At the HSE06 hybrid DFT level, the (C_As–S_As) defect complex in GaAs (lowest formation energy configuration for each q) shows a V_rel (q = 0) of -30.6 Å^3, a minimum dE_f/dε over defect orientations for biaxial tensile strain in the (001) plane, charge state 0 of 150 meV/%, a maximum dE_f/dε over defect orientations for biaxial tensile strain in the (001) plane, charge state 0 of 162 meV/%, a lowest slope of formation energy vs. tensile strain among defect orientations, uniaxial stress along [110], charge 0 of 65 meV/% and a rate of change of the formation energy with uniaxial-stress tensile strain along [110], q = 0, highest value over orientations of 85 meV/%. At the r2SCAN meta-GGA level, diffusion of interstitial F in NiSi2 (space group Fm-3m, cubic) (at the highest-energy saddle point for 3D diffusion, F coordinated by 2 Si and 1 Ni) (remark: rough, from a coarse k-mesh) shows a relaxation volume ΔV_rel of 13.1 Å^3.